First-principles data

formula & symmetry & system & theory & remark & result \\
\hline
hexagonal NaBeAs & P6$_{3}$/mmc & biaxially strained by +2% in the (10$\bar{1}$0) plane, cell otherwise fixed & DFT (r2SCAN) & - & E$_{strain}$ 5.383 meV per atom; average in-plane stress (σ$_{xx}$ + σ$_{yy}$)/2 (tensile > 0) 2.210 GPa \\
monoclinic BaCaSr$_{2}$Zn$_{2}$Bi$_{4}$ & Cm & biaxial ε$_{∥}$ = -1.5%, (001) plane & PET-OMat-S (machine-learned potential) & - & E$_{strain}$ 2.741 meV per atom; average in-plane stress (σ$_{xx}$ + σ$_{yy}$)/2 (tensile > 0) -0.859 GPa \\
monoclinic AgAu$_{7}$CuSn$_{2}$ & Cm & uniaxial [100] strain of -2.25%, laterally clamped & PET-OMat-S (machine-learned potential) & - & E$_{strain}$ 3.820 meV per atom; uniaxial stress (+ tensile, − compressive) -2.941 GPa \\
monoclinic GaNbO$_{4}$ & C2/m & uniaxial strain ∥ [100]: +0.75% & PET-OMat-S (machine-learned potential) & - & E$_{strain}$ 0.311 meV per atom; uniaxial stress (+ tensile, − compressive) 1.039 GPa \\
orthorhombic Mn$_{5}$In & Cmmm & uniaxial strain ∥ [010]: +1% & MACE-MPA-0 (machine-learned potential) & - & E$_{strain}$ 0.306 meV per atom; uniaxial stress (+ tensile, − compressive) 0.773 GPa \\
monoclinic NbP$_{2}$ & C2/m & biaxial ε$_{∥}$ = +3%, (001) plane & DFT (PBEsol) & - & E$_{strain}$ 24.82 meV per atom; average in-plane stress (σ$_{xx}$ + σ$_{yy}$)/2 (tensile > 0) 8.124 GPa \\
hexagonal CaPdP & P6$_{3}$/mmc & biaxial ε$_{∥}$ = +2%, (10$\bar{1}$0) plane & PET-OMat-S (machine-learned potential) & - & E$_{strain}$ 4.176 meV per atom; average in-plane stress (σ$_{xx}$ + σ$_{yy}$)/2 (tensile > 0) 1.615 GPa \\
stannite Ag$_{2}$ZnSiSe$_{4}$ & I$\bar{4}$2m & biaxial ε$_{∥}$ = -0.5%, (001) plane & DFT (r2SCAN) & - & E$_{strain}$ 0.254 meV per atom; average in-plane stress (σ$_{xx}$ + σ$_{yy}$)/2 (tensile > 0) -0.317 GPa \\
gamma-MoC & P$\bar{6}$m2 & biaxially strained by +1.5% in the (0001) plane, cell otherwise fixed & PET-OMAD-S (machine-learned potential) & - & E$_{strain}$ 10.01 meV per atom; average in-plane stress (σ$_{xx}$ + σ$_{yy}$)/2 (tensile > 0) 10.21 GPa \\
orthorhombic ScBiO$_{4}$ & Cmmm & biaxially strained by +1% in the (010) plane, cell otherwise fixed & DFT (PBEsol) & - & E$_{strain}$ 3.297 meV per atom; average in-plane stress (σ$_{xx}$ + σ$_{yy}$)/2 (tensile > 0) 4.340 GPa \\
Pd3Si4 & C2/m & +1% biaxial strain in the (001) plane & DFT (PBEsol) & doubtful & E$_{strain}$ 1.560 meV per atom \\
monoclinic Sn$_{7}$S$_{2}$Se$_{2}$Te$_{3}$ & C2/m & uniaxial strain ∥ [100]: +3% & DFT (PBEsol) & - & E$_{strain}$ 6.075 meV per atom; uniaxial stress (+ tensile, − compressive) 2.212 GPa \\
Sc3GaAl4N8 & Cm & -2% biaxial strain in the (010) plane & MACE-MPA-0+D3(BJ) (machine-learned potential) & - & E$_{strain}$ 7.143 meV per atom; average in-plane stress (σ$_{xx}$ + σ$_{yy}$)/2 (tensile > 0) -4.672 GPa \\
orthorhombic ordered Mg$_{0.5}$Zn$_{0.5}$Te & Pmn2$_{1}$ & uniaxial strain ∥ [100]: +3% & PET-MAD-S 1.6+D3(BJ) (machine-learned potential) & - & E$_{strain}$ 3.856 meV per atom; uniaxial stress (+ tensile, − compressive) 1.352 GPa \\
WTi2S2Se4 & P3m1 & -3% biaxial strain in the (0001) plane, other dimensions held & PET-OMat-S+D3(BJ) (machine-learned potential) & - & E$_{strain}$ 24.57 meV per atom; average in-plane stress (σ$_{xx}$ + σ$_{yy}$)/2 (tensile > 0) -6.617 GPa \\
monoclinic SiO$_{2}$ & P2$_{1}$/c & biaxial ε$_{∥}$ = -1%, (001) plane & SevenNet-0+D3(BJ) (machine-learned potential) & doubtful & E$_{strain}$ 0.445 meV per atom; average in-plane stress (σ$_{xx}$ + σ$_{yy}$)/2 (tensile > 0) -0.479 GPa \\
cubic TiS$_{2}$ & Fd$\bar{3}$m & biaxially strained by +2% in the (110) plane, cell otherwise fixed & PET-OMAD-S+D3(BJ) (machine-learned potential) & - & E$_{strain}$ 5.617 meV per atom; average in-plane stress (σ$_{xx}$ + σ$_{yy}$)/2 (tensile > 0) 2.513 GPa \\
cubic Ag$_{7}$Ge & Fm$\bar{3}$m & biaxially strained by +1% in the (001) plane, cell otherwise fixed & GFN1-xTB (tight binding) & - & E$_{strain}$ 2.484 meV per atom; average in-plane stress (σ$_{xx}$ + σ$_{yy}$)/2 (tensile > 0) 2.055 GPa \\
rhombohedral Cd$_{2}$AuZn$_{3}$ & R$\bar{3}$m & biaxially strained by +2% in the (0001) plane, cell otherwise fixed & DFT (r2SCAN) & doubtful & E$_{strain}$ 6.493 meV per atom \\
orthorhombic Na$_{2}$HgSnS$_{2}$Te$_{2}$ & Fmm2 & uniaxial strain ∥ [001]: +1% & PET-MAD-S 1.6 (machine-learned potential) & - & E$_{strain}$ 0.215 meV per atom; uniaxial stress (+ tensile, − compressive) 0.219 GPa \\
orthorhombic In$_{2}$Ga$_{2}$AlSb$_{5}$ & C222$_{1}$ & biaxial ε$_{∥}$ = +0.5%, (001) plane & DFT (PBEsol) & - & E$_{strain}$ 0.310 meV per atom; average in-plane stress (σ$_{xx}$ + σ$_{yy}$)/2 (tensile > 0) 0.331 GPa \\
413 MAX phase Ti$_{4}$AlN$_{3}$ & - & biaxial ε$_{∥}$ = -1.2%, (0001) plane & MACE-MPA-0 (machine-learned potential) & - & E$_{strain}$ 4.093 meV per atom; average in-plane stress (σ$_{xx}$ + σ$_{yy}$)/2 (tensile > 0) -4.936 GPa \\
tetragonal MgInSnSb & P4mm & uniaxial strain ∥ [001]: +0.75% & DFT (PBEsol) & - & E$_{strain}$ 0.058 meV per atom; uniaxial stress (+ tensile, − compressive) 0.224 GPa \\
rhombohedral RbKSrCr$_{2}$O$_{8}$ & R3m & biaxial ε$_{∥}$ = +1.5%, (0001) plane & DFT (PBEsol) & - & E$_{strain}$ 1.519 meV per atom; average in-plane stress (σ$_{xx}$ + σ$_{yy}$)/2 (tensile > 0) 1.039 GPa \\
rhombohedral Y$_{4}$PdAu$_{2}$Zn & R$\bar{3}$m & uniaxial strain ∥ [11$\bar{2}$0]: +2% & PET-OMat-S (machine-learned potential) & - & E$_{strain}$ 2.104 meV per atom; uniaxial stress (+ tensile, − compressive) 1.487 GPa \\
tetragonal VPt$_{3}$Zn$_{2}$ & P4/mmm & biaxial ε$_{∥}$ = +0.8%, (001) plane & SevenNet-l3i5 (machine-learned potential) & - & E$_{strain}$ 1.219 meV per atom; average in-plane stress (σ$_{xx}$ + σ$_{yy}$)/2 (tensile > 0) 1.670 GPa \\
Co4Pd3Ni3 & P3m1 & -1% uniaxial strain along [11-20] & SevenNet-l3i5 (machine-learned potential) & - & E$_{strain}$ 0.791 meV per atom; uniaxial stress (+ tensile, − compressive) -2.084 GPa \\
Ni3Si4 & C2/m & +1.2% biaxial strain in the (010) plane & SevenNet-l3i5 (machine-learned potential) & - & E$_{strain}$ 1.738 meV per atom; average in-plane stress (σ$_{xx}$ + σ$_{yy}$)/2 (tensile > 0) 1.788 GPa \\
monoclinic Sr$_{2}$AuAsO$_{6}$ & C2/m & biaxially strained by +1.5% in the (010) plane, cell otherwise fixed & MACE-MPA-0 (machine-learned potential) & - & E$_{strain}$ 4.328 meV per atom; average in-plane stress (σ$_{xx}$ + σ$_{yy}$)/2 (tensile > 0) 3.234 GPa \\
hexagonal Cu$_{3}$Sn & P6$_{3}$/mmc & biaxial ε$_{∥}$ = -2.4%, (11$\bar{2}$0) plane & PET-MAD-S 1.6 (machine-learned potential) & - & E$_{strain}$ 7.487 meV per atom; average in-plane stress (σ$_{xx}$ + σ$_{yy}$)/2 (tensile > 0) -3.624 GPa \\
monoclinic ordered CdSe$_{0.75}$Te$_{0.25}$ & Cm & biaxial ε$_{∥}$ = -1.2%, (100) plane & Stillinger-Weber (force field) & - & E$_{strain}$ 2.696 meV per atom; average in-plane stress (σ$_{xx}$ + σ$_{yy}$)/2 (tensile > 0) -1.257 GPa \\
tetragonal Hf$_{3}$FeRh$_{2}$ & P4/mmm & biaxial ε$_{∥}$ = +2.4%, (001) plane & DFT (r2SCAN) & doubtful & E$_{strain}$ 10.31 meV per atom \\